Calculated properties

Within binary-encounter-Bethe (BEB) theory on G0W0 levels//ωB97X-D3(BJ), gaseous HF (name: hydrogen fluoride) (remark: not checked against measurements) is found to have a total electron impact ionisation cross-section at 500 eV of 1.07 Å² and a total electron impact ionisation cross-section at 1000 eV of 0.684 Å².